First-principles data

## a-InGaZnO$_{4}$ (low density, 4.75 g/cc), H atom (neighbours Ga at 1.63 Å (which has 3 O), Zn at 1.74 Å (3 O); nearest O at 2.71 and 2.77 Å) at an O vacancy holding one H (charge 0; as H on metal; the missing O was bonded to 2 Ga and 1 Zn; nearest metals Zn at 1.7 Å, Ga at 1.7 Å, Ga at 2.7 Å, Ga at 3.6 Å and In at 3.8 Å)
LAK on r2SCAN geometries results
remark: not checked against measurements; a learned potential made the glass; it may ionize in a larger cell; this form is never the stable one in HSE06
¹H isotropic hyperfine coupling constant: 8.9 MHz
principal value of A(¹H) with the smallest magnitude: 8.0 MHz
principal value of A(¹H) with the second-largest magnitude: 8.3 MHz
principal value of A(¹H) with the largest magnitude: 10.5 MHz